First-principles data

r2SCAN+rVV10 predicts that an isolated Ge adatom on a 1T-ZrS2 monolayer (remark: may depend on the cell and k-mesh) has a d_min(adatom–S) at the lowest-energy adsorption site of 2.43 Å, a perpendicular height over the clean surface's highest atom, in the most favorable site of 1.30 Å, a Bader charge at the lowest-energy site of 0.94 e and an absolute value of the Hirshfeld-projected spin moment on the adatom, most stable site of 0.01 Bohr magnetons.

PBEsol on r2SCAN+rVV10 geometries gives anatase TiO2 co-doped with 1 In and 1 P on Ti sites per 16 formula units (most stable configuration found, fully relaxed, Pm symmetry, ideal anatase axes, a ≤ b) (remark: not checked against measurements) an avg. P Born effective charge (BEC, aa component) of 3.69 e, an average Born effective charge of P along the b axis of 4.84 e, an average c-axis Born charge of phosphorus of 4.61 e, an avg. O Born effective charge (BEC, aa component) of -3.16 e, an average Born effective charge of O along the b axis of -2.89 e and an average c-axis Born charge of oxygen of -2.60 e.

r2SCAN gives an In atom (bonded to 5 O; 3.76 Å from the defect) at interstitial H (charge -1; as H on metal; nearest metals In at 1.8 Å, In at 2.0 Å, In at 3.1 Å, In at 3.2 Å and In at 3.2 Å) in In2O3 with an amorphous structure (remark: such values missed their lab check, which had only other elements; a learned potential made the glass; usually not the lowest form at this charge; the sign means little, as η is near 1) a ¹¹⁵In quadrupolar coupling constant C_Q of 268 MHz and an asymmetry ηQ of the quadrupole coupling tensor of 0.98.

r2SCAN on r2SCAN+rVV10 geometries gives a C atom (in CH3; bonded to 3 H, and to 3 Co of the surface) of the adsorbed product of the step AlMe3 → AlMe2* + Me* on clean Co(0001) (adsorption density 1.19 nm⁻²) (remark: the product may have lower forms) a ground-state Bader charge of C of -0.40 e, a C Bader charge (core-hole state, incl. hole charge) of -1.24 e and a gain in QTAIM electron population of the adsorbate due to the core hole (exaggerates the charge transfer) of 0.66.

optB88-vdW//rev-vdW-DF2 predicts that Mo adatom on Si-precovered (11.8 per nm²), Si-terminated Mo3Si(110) (slab cell with a surface area of 1.35 nm²) (remark: the same calculation in rev-vdW-DF2 missed its lab check on clean surfaces; the surface itself rearranges) has a formation energy referenced to solid Mo of 0.40 eV and an adsorption energy difference from the bare surface (positive if weaker) of -0.79 eV.

RPBE on r2SCAN+rVV10 geometries gives an MFM capacitor at V = 0 (film: Pca21 Hf0.5Zr0.5O2 (001), both electrodes: W (110)) (8 cation planes thick, ordered alloy, bcc W strained to fit the film, abrupt single-domain model, polarization counted from cubic fluorite, with Zr in place of all the outermost cations at its top interface, polarized toward the top interface) (remark: not checked against measurements) an electric field in the film perpendicular to the interfaces (positive in the polarisation direction) of 3.0 MV/cm.

ωB97M-V//r2SCAN+rVV10 predicts that the reaction O-H* + O-Ga(NMe2)2* → (O)2Ga(NMe2)* + HNMe2 (later ligand exchange; following O-H* + Ga(NMe2)3 → O-Ga(NMe2)2* + HNMe2; the grafted Ga is bonded to one O and one OH of the surface) on (010)-oriented β-Ga2O3 with a hydroxylated surface, 5.8 terminal and 5.8 bridge-bonded OH per nm² (in-plane supercell area 1.37 nm²) (remark: r2SCAN+rVV10 missed its lab check on barriers; other bonds change too) has an activation barrier from an intermediate of 0.34 eV, a reverse barrier relative to an intermediate state of 0.25 eV and an overall barrier height, largest energy difference between any state and a later, higher one, counting desorption of 1.02 eV.

RPBE//rev-vdW-DF2 gives the reaction CH3CH2OH* → CH3CH2O* + H* on Ru(0001) precovered with 1.3 hfac per nm² (1.59 nm² cell, hfac: hexafluoroacetylacetonate) (remark: the barrier may be too high, as the path starts above the reactants' lowest state; the clean surface's cell may differ in width) a coverage-induced shift of the transition-state energy from its clean-surface value, both relative to the gas phase of 0.12 eV.

HSE06 on r2SCAN geometries predicts that an O atom (bonded to 3 Ga; 3.23 Å from the defect) at an O vacancy (charge +2; the missing O was bonded to 3 Ga; nearest metals Ga at 2.1 Å, Ga at 2.5 Å, Ga at 2.8 Å, Ga at 3.1 Å and Ga at 3.2 Å) in amorphous In-Ga-O with In:Ga = 1:5 (remark: such values missed their lab check; a learned potential made the glass) has a C_Q (e²qQ/h) of ¹⁷O of 5.17 MHz.

r2SCAN predicts that a Ca–F defect pair (Ca_Ga–F_i) in GaN (in the q = -2 charge state) has a Bader charge of one N atom 2.1 Å from the defect center of -1.64 e, an average net Bader charge of 2 nitrogen atoms at a distance of 2.2 Å from the defect centre of -1.67 e, an average net Bader charge of 2 gallium atoms at a distance of 2.5 Å from the defect centre of 1.70 e, an average net Bader charge of 2 gallium atoms at a distance of 2.8 Å from the defect centre of 1.62 e, an average net Bader charge of 3 nitrogen atoms at a distance of 3.1 Å from the defect centre of -1.60 e and a Bader charge of one N atom 3.3 Å from the defect center of -1.68 e.

HSE06 band edges on the r2SCAN+rVV10 line-up gives a zero-bias junction of w-Ga0.67Sc0.33N(0001) with Ir-terminated IrAl(001) on both sides (film thickness: 8 cation planes, alloy order: zigzag minority-cation chains, electrodes: CsCl-type IrAl strained to the film, interfaces: abrupt, single domain) (remark: this method missed its lab check) an n-type SBH (polarization away from the interface) of 2.43 eV, an EC − EF at the interface that the polarisation points towards of 2.24 eV, a hole injection barrier at the electrode from which the polarization points away of 1.88 eV and a hole barrier Φh at the interface with positive bound polarization charge of 2.08 eV.

HSE06 gives Ge on Si's site next to interstitial O in alpha-quartz SiO2 (P3221) (in its lowest form at each charge) (remark: the supercell may bias an open shell's anisotropy; it may have changed its form; not checked against measurements) a thermodynamic transition level ε(-1/-2) relative to the valence band maximum under +2% biaxial strain in the (001) plane of 4.176 eV.

r2SCAN with HSE06 band edges gives a Sr substitutional on Li (Sr_Li) in LiNbO3-type LiTaO3 (μi = μi(pure element) for every species) (remark: not checked against measurements) a formation energy for EF in the middle of the band gap of -1.35 eV and a most stable charge state with the Fermi level at midgap of 1 e.

PBEsol predicts that W on Si's site paired with one Si vacancy in WSi2 (I4/mmm) (remark: the same calculation in r2SCAN missed its lab check on diffusion in compounds) has an Em in the basal plane of 1.21 eV.

optB88-vdW//rev-vdW-DF2 predicts that the reaction SiHI2* → SiHI* + I* on Sc/Si-terminated ScSi(010) (axes c < a < b) (remark: the same calculation in rev-vdW-DF2 missed its lab check; the saddle has no imaginary mode on a rigid slab; a reactant or product has no intact minimum; further bonds break past the saddle) has a barrier height from the adsorbed reactant to the transition state of 0.00 eV.

ωB97M-V/SMD//B3LYP-D4 gives the first transition state in the aqueous cleavage of the W-O bond of WO2(OH)-OWO2OH (a cluster model of WO3) by HBr (3 further explicit waters, etchant at 1 mol/L, its parts already together, a path on which the metal first binds the new group; at this point: W-Br forms) a W–O(leaving group) Wiberg bond index of 1.02 and a Wiberg index for the partially formed W-Br bond of 0.09.